Calculated properties

Within PET-MAD-S 1.6 (machine-learned potential), Ga4Au3Ag3Ca2 (Imm2) is found to have a compression modulus of 79 GPa.
Within GGA-PBEsol, NaCdAs (P-6m2) is found to have a compression modulus of 33 GPa.
ordered LuSi0.25Ge0.75S (I-42m) was studied in GGA-PBEsol, where its compression modulus equals 94 GPa.
Within GGA-PBEsol, Mo3SnSe8 (R-3) is found to have a compression modulus of 96 GPa.
BaMg2SbBi (P3m1) was studied in PET-OMAD-S (machine-learned potential), where its compression modulus equals 36 GPa.
Within DFT-LDA, ordered NaIn0.5Ga0.5S2 (I-42m) is found to have a compression modulus of 46 GPa.
Within HSE, CuRuZr4 (Cmmm) is found to have a compression modulus of 133 GPa.
Hf3CN2 (I4/mmm) was studied in r²SCAN, where its compression modulus equals 277 GPa.
Within PET-MAD-S 1.6 (machine-learned potential), IrCu3 (Pmm2) is found to have a compression modulus of 184 GPa.
Within PET-MAD-S 1.6 (machine-learned potential), ordered Sn0.2Ge0.8Se0.4Te0.6 (Cm) is found to have a compression modulus of 28 GPa.
Within GGA-PBEsol, GaTi4Si (I422) is found to have a compression modulus of 136 GPa.
Y2PtIn (P4/mmm) was studied in PET-OMAD-S (machine-learned potential), where its compression modulus equals 75 GPa.
BaSrCa2Cu (P4/mmm) was studied in GGA-PBEsol, where its compression modulus equals 20 GPa.
Ba2CaCl6 (P-62m) was studied in PET-OMat-S (machine-learned potential), where its compression modulus equals 36 GPa.
Within PET-OMat-S (machine-learned potential), SnAg2SrGe (Imm2) is found to have a compression modulus of 50 GPa.
Within GGA-PBEsol, InIr2Zr (I4/mmm) is found to have a compression modulus of 216 GPa.